Q: What does r²SCAN on r²SCAN+rVV10 geometries give for a free-standing (111) film of 5 cation layers cut from polar orthorhombic (Pca21) Hf0.5Zr0.5O2 (polar axis c, Hf and Zr in alternate planes, with 2 × (F⁻ added on the positive face and O replaced by F on the negative face) per 45 Å² cell) (remark: not checked against measurements; includes the effect of the field from its faces' net charge; it may have no barrier to the lower form; only metastable)?
A: The excess energy per surface area (mean of both faces, relative to the crystal and free HF and H2O at 0 K) is 0.477 J/m², the energy relative to the bulk monoclinic (P21/c) phase and free HF and H2O at 0 K is 189.8 meV per cation and the energy change from the bare film (per pair of charges put on the faces, taking up HF and giving off H2O, negative if favorable) is -2.653 eV.